First-principles data

crystal	symmetry	case	theory	remark	E_f [eV]
Fr5PtPoO2	P4/mmm	neutral oxygen vacancy defect (Vac(O)), 36-atom cell, from the pure elements	r²SCAN	-	3.5
GeSiC3	Cm	neutral Ge-on-Si antisite, 50-atom cell, from the pure elements	r²SCAN	-	1.4
CuSnSbSe3	P21/m	neutral tin interstitial (Sn(i)), 24-atom cell, from the pure elements	r²SCAN	-	1.2
Y4RuIr2	R-3m	neutral iridium interstitial (Ir(i)), 28-atom cell, from the pure elements	OFR2	doubtful: it includes the strain energy of another functional's geometry	-1.0
Zn3SSe2	P3m1	neutral zinc vacancy defect (Vac(Zn)) (site 4 of 6), 36-atom cell, from the pure elements	SevenNet-0 (machine-learned potential)	-	2.9
HgZn7SeTe7	Pm	neutral Se-on-Te antisite (site 7 of 7), 32-atom cell, from the pure elements	PET-OMat-S (machine-learned potential)	-	-0.2
La3PdGe3	Imm2	neutral germanium vacancy defect (Vac(Ge)) (next to 2 Ge), 35-atom cell, from the pure elements	r²SCAN	-	2.0
Hf5IrGa2	Fmmm	neutral iridium antisite on the gallium site (Ir(Ga)), 32-atom cell, from the pure elements	r²SCAN	-	-0.9
Pt5SiBi	P4/mmm	neutral platinum antisite on the bismuth site (Pt(Bi)), 28-atom cell, from the pure elements	optB86b-vdW	doubtful: it includes the strain energy of another functional's geometry	0.1
TiMn2S6	P-3m1	neutral titanium antisite on the manganese site (Ti(Mn)), 36-atom cell, from the pure elements	DFT-LDA	doubtful: it includes the strain energy of another functional's geometry	-2.2
RaIn2P2	P63/mmc	neutral indium vacancy defect (Vac(In)), 30-atom cell, from the pure elements	r²SCAN	-	3.5
Zn6S2Se3Te	P-4m2	neutral sulfur vacancy defect (Vac(S)), 24-atom cell, from the pure elements	r²SCAN	-	3.7
MgPt2Al	I4/mmm	neutral aluminum vacancy defect (Vac(Al)), 32-atom cell, from the pure elements	LAK	doubtful: it includes the strain energy of another functional's geometry	1.4
Ag2Al	Cm	neutral aluminum vacancy defect (Vac(Al)) (site 1 of 2), 36-atom cell, Al-rich	r2SCAN+SOC	doubtful: it includes the strain energy of another functional's geometry	0.8
FePt4Ni3	I4/mmm	neutral platinum antisite on the iron site (Pt(Fe)), 32-atom cell, from the pure elements	r²SCAN	-	1.1
TiCoAl2	P4/mmm	neutral Co vacancy, 32-atom cell, from the pure elements	AM05	doubtful: it includes the strain energy of another functional's geometry	1.2
Cd3B2O6	P-1	neutral cadmium interstitial (Cd(i)), 44-atom cell, from the pure elements	GGA-PBEsol	-	2.5
ScTaAl4	F-43m	neutral scandium vacancy defect (Vac(Sc)), 24-atom cell, from the pure elements	OFR2	-	3.5
ZrTi3Pd12	P4/mmm	neutral palladium vacancy defect (Vac(Pd)) (site 2 of 5), 32-atom cell, from the pure elements	MACE-MPA-0 (machine-learned potential)	-	2.2
Ti3Cu2Al	P4/mmm	neutral Ti-on-Al antisite, 24-atom cell, from the pure elements	PET-MAD-S 1.6 (machine-learned potential)	-	1.0
Cu7Al	Fm-3m	neutral Al vacancy, 32-atom cell, Al-rich	r²SCAN	-	2.1
CaZr2Zn6	P6/mmm	neutral zirconium vacancy defect (Vac(Zr)), 27-atom cell, from the pure elements	revTPSS	doubtful: it includes the strain energy of another functional's geometry	3.3
In2GeSTe2	P3m1	neutral Te-on-S antisite, 24-atom cell, from the pure elements	HSE	doubtful: it includes the strain energy of another functional's geometry	0.2
Cu2HgI4	P-42m	neutral iodine vacancy defect (Vac(I)), 28-atom cell, from the pure elements	r²SCAN	-	1.6
Cs3MnI5	I4/mcm	neutral cesium vacancy defect (Vac(Cs)) (11-fold site), 36-atom cell, from the pure elements	optPBE-vdW	doubtful: it includes the strain energy of another functional's geometry	4.1
Sr4Ti4O11	Pmm2	neutral strontium vacancy defect (Vac(Sr)) (site 1 of 4), 38-atom cell, from the pure elements	GGA-PBEsol	-	3.3
Ta3NbP4	Pmm2	neutral phosphorus vacancy defect (Vac(P)) (site 1 of 4), 32-atom cell, from the pure elements	r2SCAN+rVV10	doubtful: it includes the strain energy of another functional's geometry	4.6
In7Al	Fm-3m	neutral indium vacancy defect (Vac(In)) (next to 2 Al and 10 In), 32-atom cell, Al-rich	HSE	doubtful: it includes the strain energy of another functional's geometry	0.1
CaZnIn	Pnma	neutral Ca vacancy, 24-atom cell, from the pure elements	r2SCAN+SOC	doubtful: it includes the strain energy of another functional's geometry	2.4
NbS2F2	P-1	neutral S interstitial, 30-atom cell, from the pure elements	rVV10	-	1.6
GeSi11	R3	neutral silicon vacancy defect (Vac(Si)) (site 3 of 7), 48-atom cell, Si-rich	PET-OMat-S (machine-learned potential)	-	3.6
V2W2CN3	Fmm2	neutral tungsten vacancy defect (Va(W)), 24-atom cell, from the pure elements	PET-OMat-S (machine-learned potential)	-	2.3